Computed values

According to rev-vdW-DF2, CH$_{3}$ on CoSi$_{2}$(111), Si-terminated, precovered with acac (3.4 nm⁻²) (1.49 nm² cell, acac: acetylacetonate) (remark: the surface itself rearranges; the layer rearranges into a higher form than its reference, and a lower one may exist; the layer has a lower arrangement that the search missed) has a shortest bond from adsorbate C to surface Si of 1.90 Å and a C-H bond length within the adsorbate of 1.10 Å.